Calculations on Rh(100) with subsurface interstitial O (1.7 O atoms/nm², most stable site up to 2.15 Å deep) with r2SCAN+rVV10 on rescaled rev-vdW-DF2 geometries (remark: the same calculation in rev-vdW-DF2 missed its lab check on pure metals) yield an absorption energy (μ_O = E(H2O) − E(H2), gas-phase references, exothermic negative) of 2.57 eV and an energy relative to adsorbed O of 2.44 eV.